Computed values

GaN(10-10) with all top-layer Ga capped by one F and all top-layer N by one H, plus 2.0 adsorbed HF per nm², removal of one surface atom as GaF3(g), 0.99 nm^2 surface supercell
functional: HSE06//r²SCAN+rVV10
remark: not checked against measurements; an upper bound
E_removal (easiest site found, any ligands from the surface): 2.95 eV

initially bare monoclinic WO3(001), after replacing 0.9 O per nm² by 2 Cl each, removal of one surface atom as WO2Cl2(g), 1.08 nm² cell
functional: HSE06//r²SCAN+rVV10
remark: not checked against measurements; an upper bound
E_removal (easiest site found, any ligands from the surface): 2.59 eV

HBr-modified α-MoO3(010) (10.8 molecules/nm² adsorbed on the bare surface), removal of one surface atom as H2O(g), 1.29 nm^2 surface supercell
functional: HSE06//r²SCAN+rVV10
remark: not checked against measurements; a rebuilt layer, which a real surface needn't reach; an upper bound; the slab may be too thin
E_removal (easiest site found, any ligands from the surface): 0.55 eV

AlN(0001), with three F for every four top Al atoms, after adsorbing 6.0 HF per nm², removal of one surface atom as AlF3(g), 1.00 nm² cell
functional: RPBE//r²SCAN+rVV10
remark: not checked against measurements; a rebuilt layer, which a real surface needn't reach; an upper bound; the polar slab has an unscreened field
E_removal (easiest site found, any ligands from the surface): 1.58 eV

clean p(2×2)-reconstructed Ge(100) surface with asymmetric (buckled) dimers after uptake of 3.1 S atoms/nm², removal of one surface atom as Ge(g), 1.28 nm^2 surface supercell
functional: RPBE//r²SCAN+rVV10
remark: not checked against measurements; a rebuilt layer, which a real surface needn't reach; an upper bound
E_removal (easiest site found, any ligands from the surface): 4.09 eV

originally adsorbate-free amorphous Al2O3 following oxygen-to-bromine exchange (5.4 O removed per nm², 2 Br added per O removed), removal of one surface atom as AlBr3(g), 1.11 nm^2 surface supercell
functional: RPBE//r²SCAN+rVV10
remark: not checked against measurements; a rebuilt layer, which a real surface needn't reach; an upper bound; one patch of a glass that a learned potential made; the slab may be too thin
E_removal (easiest site found, any ligands from the surface): 0.15 eV

initially bare cubic TaN(100) with 10.4 N per nm² removed and 2 O put in place of each, removal of one surface atom as TaO(g), 0.77 nm^2 surface supercell
functional: r²SCAN+rVV10
remark: not checked against measurements; a rebuilt layer, which a real surface needn't reach; an upper bound; r2SCAN+rVV10's magnetism here may be an artefact; the slab may be too thin; the starting surface has a lower form
E_removal (easiest site found, any ligands from the surface): 8.82 eV

Cl/Au(100) with 8.9 Cl atoms nm⁻² adsorbed on the originally clean surface, removal of one surface atom as AuCl(g), 1.34 nm^2 surface supercell
functional: rev-vdW-DF2//r²SCAN+rVV10
remark: not checked against measurements; a rebuilt layer, which a real surface needn't reach; an upper bound
E_removal (easiest site found, any ligands from the surface): 2.27 eV